[scalar-relativistic r2SCAN] two-atom system of uncharged Ga and Zr in free space, lowest electronic state found, unrestricted calculation: ⟨S²⟩ at 1.3 Å = 0.76, ⟨S²⟩ at 1.4 Å = 0.76, ⟨S²⟩ at 1.5 Å = 0.76, ⟨S²⟩ at 1.6 Å = 0.76, ⟨S²⟩ at 1.8 Å = 0.78, ⟨S²⟩ at 2 Å = 8.75
[r2SCAN+rVV10] Hf0.5Zr0.5O2, polar orthorhombic phase (Pca21), film orientation (011), biaxial strain +3%, alloy model: one Hf16Zr16O64 SQS, domain state: single, tensor axes: 1 = long axis, 3 = P direction from the fluorite reference (remark: not checked against measurements): piezoelectric constant e33 = -2.13 C/m², piezoelectric constant e31 = -4.10 C/m², piezoelectric constant e32 = -2.45 C/m², piezoelectric constant e15 = -0.73 C/m², piezoelectric constant e24 = 0.56 C/m²
[GGA-PBEsol] H at the coincidence interface of Ru(0001) with Ti-terminated TiN(111), one solute atom per 1.01 nm², matched at 16:13 surface cells, rotated by 13.9°, TiN strained by 0.3% and 0.3% (remark: not checked against measurements; an idealized interface, with no sites tried inside the TiN): segregation energy at the most stable site, relative to an interstitial site in bulk Ru (negative = favorable segregation) = -0.50 eV
[r2SCAN on HSE06 geometries] 4H-carborundum, Al dopant on a Si site adjacent to a H interstitial, 4H, Si(k) site, q = -1, S = 1/2, approx. Cs symmetry (remark: this charge is never the stable one): total spin population on the Al atoms = 0.01 electrons, total spin population on the C atoms = 0.36 electrons, total spin population on the H atoms = 0.47 electrons, total spin population on the Si atoms = 0.17 electrons
[PBEsol ΔSCF on HSE06 geometries] SiO2 on the polar faces of 4H-SiC (model 4), O atom (bonded to 2 Si at 1.64 Å with an angle of 131°; 3.1 Å from the defect's centre; 0.9 Å into the amorphous SiO2 from the interface at the Si face (0001) of 4H-SiC) at a regular C-C bond with added H (charge 0; spin moment 1 μB; 1.0 Å into the 4H-SiC from the interface at the Si face (0001) of 4H-SiC) in a stack (remark: atoms' shifts narrowly missed their lab check; one small model of the interface; the mean of any spin-split line; the passivant doesn't stay bonded at the defect; the named bond stays whole, and another breaks): defect-induced shift in the O 1s binding energy of the same atom = 0.04 eV
[detailed balance with unit sticking on rev-vdW-DF2] adsorbed HCHO on Al-terminated RuAl(100) (remark: this method missed its lab check on binding energies): log₁₀ of the desorption rate coefficient in s⁻¹ at 200 °C = -2.6, log₁₀ of the desorption rate coefficient in s⁻¹ at 300 °C = 0.7, log₁₀ of the desorption rate coefficient in s⁻¹ at 400 °C = 3.1
[r2SCAN+rVV10] amorphous HfO2 with 6.7 F per nm², C atom (bonded to H and 2 C; one of 3 alike) of intact adsorbed pyridine, coverage 0.84 per nm² (remark: one small patch, and a learned potential made the glass; the surface is metastable, as it has a lower form): carbon–hydrogen bond length = 1.08 Å, r(C-C) = 1.39 Å, height h above the top non-H atom of the adsorbate-free slab = -0.5 Å
[r2SCAN + harmonic transition-state theory] Ge_2Si≡Ge• centre near the interface of SiO2 on relaxed Si0.25Ge0.75(001), 0.5 Å into the Si0.25Ge0.75 from interface 2, total charge +1, reaction: Ge-H + H in a bond of the channel → bare Ge + H2 (remark: one path at one site in one model; only H's modes are counted; no tunnelling; the same calculation in HSE06 missed its lab check): ratio of forward rate constants for H and D, k_f(H)/k_f(D), at 125 °C = 2.6, ratio of forward rate constants for H and D, k_f(H)/k_f(D), at 400 °C = 1.9, hydrogen/deuterium rate ratio of the back reaction at 125 °C = 3.7, hydrogen/deuterium rate ratio of the back reaction at 400 °C = 2.6
[r2SCAN+rVV10] pristine Mo(110), reaction Ru(EtCp)2 → C14H17Ru* + H* (by C-H scission; Ru(EtCp)2 = bis(ethylcyclopentadienyl)ruthenium) at a full inhibitor layer of 3-hexyne (bound by hexyne → C6H9* + ½ H2; 3.3 per nm²), less one molecule per cell,, slab cell with a surface area of 1.54 nm²: length of the reacting C–H bond in the transition-state structure = 1.52 Å, length of the reacting H–Mo bond in the transition-state structure = 1.89 Å, length of the reacting C–Mo bond in the transition-state structure = 2.84 Å
[ωB97X-D3(BJ)] homogeneous gas reaction in which MoO2Cl2 and SiH2Cl2 swap ligands to yield MoH(O)2Cl and SiHCl3: first reactant's reacting Mo–Cl bond length = 2.24 Å, Mo-Cl Mayer BO (reacting bond, reactant 1) = 1.00, q(Mo) (Hirshfeld, reactant 1) = 0.89 e, Si–H bond length (reacting bond, second reactant) = 1.47 Å, BO_Mayer(Si–H) of the reacting bond in reactant 2 = 0.94, Si Hirshfeld charge (reactant 2) = 0.35 e
[GGA-PBEsol] surface-hydroxylated α-Al2O3(0001) with bridge-bonded OH at an areal density of 15.3 nm⁻², band of the bend of OH bonded to two Al (the highest in wavenumber of 3 such; 8 modes per cell) at the reacting site before the step O-H* + HfI4 → O-HfI3* + HI, A_cell = 1.4 nm² (remark: not checked against measurements): integrated IR absorption intensity per cell, polarised along the surface normal = 58 km/mol
[transition-state theory on optB88-vdW//r2SCAN+rVV10 (no better than guessing on published processes)] bare Mo(110) vs. a-SiO2 (4.1 OH/nm²), initial uptake of HfCl4 after the inhibitor pyridine (100 Pa; a layer with a one-molecule gap in each cell wherever it stays), 10 Pa precursor partial pressure (remark: r2SCAN+rVV10 missed its lab check on sticking probabilities; first steps on ideal surfaces, not a film's selectivity; one patch of a glass that a learned potential made; the limits are for a further step that takes 1 s or no time; the slab has a lower form; this approach missed its lab check on selectivity; uptake on Mo(110) is rough): minimum log10 ratio of the uptake rate on Mo(110) to that on SiO2 at 150 °C = -7.0, minimum log10 ratio of the uptake rate on Mo(110) to that on SiO2 at 250 °C = -8.9, minimum log10 ratio of the uptake rate on Mo(110) to that on SiO2 at 350 °C = -10.2, upper bound of log_10(r_Mo(110)/r_SiO2), r = uptake rate, at 150 °C = 0.0, upper bound of log_10(r_Mo(110)/r_SiO2), r = uptake rate, at 250 °C = 0.0, upper bound of log_10(r_Mo(110)/r_SiO2), r = uptake rate, at 350 °C = 0.0